Calculated properties

Calculations on KLaSiSe$_4$ in P2$_1$ with r2SCAN+rVV10 yield a formation enthalpy of -1.5 eV atom⁻¹.

With r2SCAN, we obtain for β-Li$_3$N a ρ$_{calc}$ of 1.72 g/cm3, an energy relative to competing phases of 8 meV per atom and a cohesive energy per atom of 2.82 eV atom⁻¹. In experiments on Li3N (phase not stated), the density is 1.27 g/cm³ (hexagonal).

With r2SCAN, we obtain for AcCuC in C2/m a ρ$_{calc}$ of 8.01 g/cm3, an energy relative to competing phases of 54 meV per atom, a cohesive energy per atom of 5.17 eV atom⁻¹ and a density of states at the Fermi level of 0.50 per eV per atom.

With r2SCAN, we obtain for K$_3$LuSi$_2$O$_7$ in P6$_3$/mmc a magnetic moment per atom of 0.0 Bohr magnetons per atom.

With r2SCAN, we obtain for Ni$_2$GaBi$_2$ in P$\bar{3}$m1 a ρ$_{calc}$ of 9.34 g/cm3, an energy relative to competing phases of 28 meV per atom, a cohesive energy per atom of 3.51 eV atom⁻¹ and a density of states at the Fermi level of 0.37 per eV per atom.

Calculations on ZrNF in P2$_1$/c with r2SCAN yield a ρ$_{calc}$ of 5.43 g/cm3, an energy relative to competing phases of -100 meV per atom and a cohesive energy per atom of 6.62 eV atom⁻¹.

With r2SCAN+rVV10, we obtain for a (100)-oriented ZnInAlSe$_4$ surface in I$\bar{4}$ an E$_{vac}$ − E$_{VBM}$ (semilocal DFT) of 6.75 eV and a semilocal electron affinity χ = E$_{vac}$ − E$_C$ of 4.67 eV.

Calculations on diamond (111) terminated with 2/3 N and 1/3 Cl under −2% strain with PBEsol yield a reaction energy for surface grafting of 0.792 eV per site.